{"compound": "Ru", "space_group": "P63/mmc", "system": "Si on Ru's site at the basal ⟨a⟩ edge dislocation, Burgers vector 1/3⟨11-20⟩, line along ⟨1-100⟩, glide plane (0001), one defect per 9.3 Å of line", "method": "DFT (PBEsol)", "nearest-neighbor distance of Si in the bulk [Å]": 2.63, "Löwdin charge of Si in the bulk [e]": -0.25}
{"compound": "GaAs (gallium monoarsenide)", "space_group": "F-43m, #216", "system": "substitutional Si on the As site at the As-core 90° Shockley partial, Burgers vector 1/6⟨112⟩, line along ⟨110⟩, glide plane (111), core structure: glide set, with the double-period reconstruction, one defect per 16.0 Å of line", "method": "r2SCAN meta-GGA", "shortest interatomic distance to Si at the core in charge state -1 [Å]": 2.36, "Löwdin Q(Si), core site, charge state -1 [e]": 0.07, "lowest-energy site to core center distance (q = -1) [Å]": 0.7, "excess Voronoi volume of its most stable site in the clean dislocation core, for charge state -1 [%]": 2.9}
{"compound": "Al (aluminium)", "space_group": "Fm-3m, #225", "system": "Al-site Si impurity at the edge dislocation (b = 1/2⟨110⟩), Burgers vector 1/2⟨110⟩, line along ⟨112⟩, glide plane (111), one defect per 9.8 Å of line", "method": "DFT (PBEsol)", "Si nearest-neighbour distance at the dislocation core [Å]": 2.63, "Löwdin Q(Si), core site [e]": 0.02, "lowest-energy site to core center distance [Å]": 3.4, "excess Voronoi volume of its most stable site in the clean dislocation core [%]": -2.0}
{"compound": "Ti", "space_group": "P63/mmc", "system": "Si on Ti's site at the prismatic ⟨a⟩ edge dislocation, Burgers vector 1/3⟨11-20⟩, line along [0001], glide plane (1-100), one defect per 9.2 Å of line", "method": "DFT (PBEsol)", "Si nearest-neighbour distance at the dislocation core [Å]": 2.56, "Löwdin Q(Si), core site [e]": -0.68, "lowest-energy site to core center distance [Å]": 1.3, "excess Voronoi volume of its most stable site in the clean dislocation core [%]": -4.4}
{"compound": "GaN (gallium mononitride)", "space_group": "P6_3mc, #186", "system": "Si substituting for Ga at an a-type threading edge dislocation (TED), Burgers vector 1/3⟨11-20⟩, line along [0001], glide plane (1-100), core structure: 8 ring, one defect per 10.4 Å of line", "method": "r2SCAN meta-GGA", "shortest interatomic distance to Si at the core in charge state +1 [Å]": 1.68, "Löwdin Q(Si), core site, charge state +1 [e]": 1.48, "lowest-energy site to core center distance (q = +1) [Å]": 1.9, "excess Voronoi volume of its most stable site in the clean dislocation core, for charge state +1 [%]": -8.3}
{"compound": "SiC (carborundum)", "space_group": "F-43m, #216", "system": "Si solute atom at an C lattice site, coherent TB on (111),, a rotation twin, charge 0", "method": "r2SCAN meta-GGA", "nearest-neighbour distance of Si at the site closest to the fault plane [Å]": 2.146, "Si nearest-neighbour distance far from the fault plane [Å]": 2.147, "defect relaxation volume away from the fault, in the bulk-like region [Å3]": 15.8}
{"compound": "InP", "space_group": "F-43m", "system": "Si on In's site at the P core of the 30° Shockley partial, Burgers vector 1/6⟨112⟩, line along ⟨110⟩, glide plane (111), core structure: glide set, with its core atoms paired along the line, one defect per 16.7 Å of line", "method": "r2SCAN meta-GGA", "shortest interatomic distance to Si at the core in charge state +1 [Å]": 2.26, "Löwdin Q(Si), core site, charge state +1 [e]": 0.49, "lowest-energy site to core center distance (q = +1) [Å]": 6.5, "excess Voronoi volume of its most stable site in the clean dislocation core, for charge state +1 [%]": -2.6}
{"compound": "Mo (molybdenum)", "space_group": "Im-3m, #229", "system": "substitutional Si (Mo site) at the 1/2⟨111⟩ dislocation of screw character, Burgers vector 1/2⟨111⟩, line along ⟨111⟩, one defect per 8.1 Å of line", "method": "DFT (PBEsol)", "nearest-neighbor distance of Si in the bulk [Å]": 2.71, "Löwdin charge of Si in the bulk [e]": -0.34}